Computed values

PBEsol gives Mn5Co3Ni6 [Cm] (remark: doubtful) a ⟨d$_{NN}$⟩ (Mn site, 12-fold coordination) of 2.430 Å.
PET-OMat-S (machine-learned potential) gives orthorhombic Co$_{6}$MnPd$_{5}$ [Cmmm, orthorhombic] a B$_{0}$ of 110 GPa.
SevenNet-l3i5 (machine-learned potential) gives orthorhombic Cd$_{2}$PbSe$_{4}$Sn [Pmmm, orthorhombic] an E$_{form}$ of -0.47 eV per atom.
PBEsol predicts that tetragonal Al$_{4}$CoIr$_{5}$ [P4/mmm, tetragonal] (at 10 GPa) has a volume of 12.8 Å³ per atom.